According to DFT (PBEsol), NaCuMnTeSe (P3m1, No. 156) has a total magnetic moment per atom of 0.99 μB per atom.

At the r2SCAN+rVV10 level, SnC2N2S2 (P-1, No. 2) shows a conduction-band effective mass of 1.35 m0.

According to PET-OMat-S (machine-learned potential), Sr2NiO3I (P4/nmm) has a C11 of 62.74 GPa, a C12 of 29.33 GPa, a C13 of -6.83 GPa, a C33 of -9.02 GPa and a C44 of -1.49 GPa.

According to MACE-MPA-0 (machine-learned potential), GdPdGa (P-62m) has a C44 of 45.91 GPa, a Poisson's ratio (Voigt–Reuss–Hill average) of 0.342, an isotropic aggregate VP of 3.713 km/s, an aggregate shear-wave velocity VS of 1.822 km/s and a Debye temperature from elastic wave velocities of 222.5 K.

According to r2SCAN meta-GGA, InB5P3As3 (Cm) has an a-axis length of 11.37 Å, a lattice parameter b of 3.361 Å, a lattice parameter c of 10.06 Å, a mass density of 4.619 g cm⁻³, a mean NN distance of 2.046 Å and an interaxial angle β in the conventional cell of 114.6 degrees.

At the DFT-LDA level, Cd5Hg2Se7 (R3m, No. 160) (remark: doubtful: it includes the strain energy of another functional's geometry) shows a formation energy of -0.43 eV atom⁻¹.

At the DFT (PBEsol) level, Mg3Ag4Al (I4/mmm, No. 139) shows a lowest zone-centre optic mode frequency (negative when imaginary) of 57.94 1/cm.

According to r2SCAN+D3(BJ), C10H4Br2N4S4 (P2_1/c, No. 14) (pressure: 1 GPa) has a directionally averaged hole effective mass (harmonic mean) of 1.105 m0.

According to vdW-DF3-opt2, SbS (P-3m1, No. 164) ((0001) biaxial strain, ε = -0.5%) has an E(ε) − E(0) of 0.364 meV atom⁻¹ and an average in-plane stress (σxx + σyy)/2 (tensile > 0) of -0.454 GPa.

According to HSE06 hybrid DFT, PdGe2 (Cmce, No. 64) has a volume per atom of 17.3 Å3/atom.

According to HSE06 hybrid DFT, RaAg2SiS4 (I222, No. 23) (under +3.6% shear between [010] and [001]) has a calculated E_gap of 2.05 eV.

At the HSE06 hybrid DFT level, V2Re7 (P-3m1, No. 164) shows a volume per atom of 14.3 Å3/atom.

At the rVV10 level, C16H28CuN2O2 (C2/c, No. 15) ((100) biaxial strain, ε = -2.25%) shows a total magnetic moment per atom of 0.02 μB per atom.

According to mBEEF, Cd8Al (I4/mmm) has a volume per atom of 21.2 Å3/atom.

According to rev-vdW-DF2, Cd2Al2Te5 (P-3m1, No. 164) has a volume per atom of 31.1 Å3/atom.

At the HSE06 hybrid DFT level, La2CrAlO6 (P4/mmm, No. 123) (remark: not the ground state) shows a maximum local spin moment of 2.496 μB.